First-principles data

Ba2ScO4 (space group I4/mmm) by MACE-MPA-0 (machine-learned potential) => E_form -2.87 eV per atom
ordered W0.5Mo0.5S1.5Se0.5 (space group Pmc21), chlorine substituting for sulfur (Cl_S) (site 3 of 3), 1 in 12 by PBEsol (remark: doubtful: it includes the strain energy of another functional's geometry) => ΔE_sub 1.27 eV
GaB2As2Sb (space group Cm), neutral interstitial fluorine atom (F_i), 30-atom cell, from the pure elements by HSE06 (remark: doubtful: it includes the strain energy of another functional's geometry) => formation energy E_f -1.88 eV
Mg2Hg4S2TeSe3 (space group P1) by PBEsol => polycrystalline shear modulus in the Voigt-Reuss-Hill approximation 14.55 GPa, polycrystalline Young's modulus (Hill) 39.76 GPa, maximum zone-centre vibrational frequency of the computational cell 339.7 cm-1, E_mix (ref. MgHg2STe2 and MgHg2SSe2, both Cm) -2.694 meV/atom, Poisson's ratio (Voigt–Reuss–Hill average) 0.366, longitudinal acoustic velocity (polycrystalline average) 3.278 km/s
Pd5CuAl6 (space group P2/m), neutral interstitial oxygen atom (O_i), 24-atom cell by PBEsol => largest host-atom relaxation distance 0.449 angstrom
LiAlSe2 (space group I-42d) by HSE06 => lattice constant a 5.867 angstrom, c lattice constant 10.78 angstrom, ρ_calc 3.435 g/cm³, mean nearest-neighbour (NN) spacing 2.436 angstrom, min. internuclear distance 2.395 angstrom
ordered Cd0.2Zn0.8S0.4Te0.6 (space group Cm) by r2SCAN (remark: doubtful) => hole effective mass (harmonic mean over directions) 0.267 mₑ
Hf3S4Te2 (space group P3m1), neutral hafnium monovacancy (V_Hf) (site 3 of 3), 36-atom cell by rev-vdW-DF2 (remark: doubtful: the cell, or its vacuum, may be too small for this result) => average DOS within approximately ±0.4 eV of the Fermi level 0.216 states/eV per atom
MgAc2O4 (space group I4/mmm), (100) surface, 7.9 Å film by r2SCAN+D4 => computed min. direct gap 2.925 eV
HfTi4N4 (space group I4/m), (001) face, 4.2 Å film by HSE06 => computed E_gap 0.00 eV
YCoSi (space group P4/nmm), neutral yttrium monovacancy (V_Y), 24-atom cell, from the pure elements by LDA (remark: doubtful: it includes the strain energy of another functional's geometry) => formation energy E_f 3.53 eV
Al4CO4 (space group Cmc21), platinum substituting for aluminum (Pt_Al) (site 1 of 3), 1 in 24 by HSE06 => computed largest gap near EF 2.064 eV, computed electronic gap between occupied and empty levels 1.626 eV, total spin magnetic moment of the cell 1 Bohr magnetons, maximum local spin moment 0.223 Bohr magnetons